Cr2CN (Pmmn) was studied in RPA@r2SCAN, where its configurational energy (P-6m2 ordering taken as zero) equals 6.085 meV per atom.

Li2Ba2AsBi (Pmma) was studied in BEEF-vdW (remark: doubtful: it includes the strain energy of another functional's geometry), where its configurational energy (P-6m2 ordering taken as zero) equals 1.080 meV per atom.

HfNbCS (P-3m1) was studied in rev-vdW-DF2 (remark: doubtful: it includes the strain energy of another functional's geometry), where its configurational energy (P-6m2 ordering taken as zero) equals 5.580 meV per atom.

Within HISS, AgAuIn4 (Amm2) (remark: doubtful: it includes the strain energy of another functional's geometry) is found to have a configurational energy (P-6m2 ordering taken as zero) of -2.029 meV per atom.

Within PET-MAD-S 1.6+D3(BJ) (machine-learned potential), La2S2HF (Pmma) is found to have a configurational energy (P-6m2 ordering taken as zero) of 3.562 meV per atom.